According to r2SCAN meta-GGA, Cu3PSe4 (space group I-42m) has a volumetric mass density of 5.46 g/cm³, an energy relative to the most stable decomposition products of -14 meV atom⁻¹ and an atomisation energy per atom of 3.35 eV per atom.
At the r2SCAN+rVV10 level, ZrPbO4 (space group P2/c, no. 13) shows a volumetric mass density of 7.72 g/cm³, an energy relative to the most stable decomposition products of 39 meV atom⁻¹ and an atomisation energy per atom of 5.79 eV per atom.
According to r2SCAN+rVV10, PbSe3 (space group P21/m, no. 11) has a volumetric mass density of 6.08 g/cm³, an energy relative to the most stable decomposition products of 100 meV atom⁻¹ and an atomisation energy per atom of 3.04 eV per atom.
As measured, Ca3Al2O6 (Pa-3) has a density of 3.038 g/cm³. According to r2SCAN meta-GGA, tricalcium aluminate (Ca3Al2O6) (space group R-3, no. 148) has a volumetric mass density of 2.97 g/cm³, an energy relative to the most stable decomposition products of 74 meV atom⁻¹ and an atomisation energy per atom of 5.99 eV per atom.
According to r2SCAN+rVV10, ZnP4 (space group P41212) has a volumetric mass density of 3.47 g/cm³, an energy relative to the most stable decomposition products of 36 meV atom⁻¹ and an atomisation energy per atom of 3.32 eV per atom.
According to r2SCAN meta-GGA, Au3Ca5 (space group I4/mcm, no. 140) has a volumetric mass density of 5.92 g/cm³, an energy relative to the most stable decomposition products of -1 meV atom⁻¹, an atomisation energy per atom of 3.30 eV per atom and an electronic DOS g(E_F) of 0.56 per eV per atom.
According to r2SCAN meta-GGA, RbCo3O6 (space group C2/m) has a volumetric mass density of 4.39 g/cm³, an energy relative to the most stable decomposition products of -1 meV atom⁻¹ and an atomisation energy per atom of 4.57 eV per atom.
According to r2SCAN meta-GGA, SiTeS (space group C2/m, no. 12) has a volumetric mass density of 3.17 g/cm³ and an atomisation energy per atom of 3.70 eV per atom.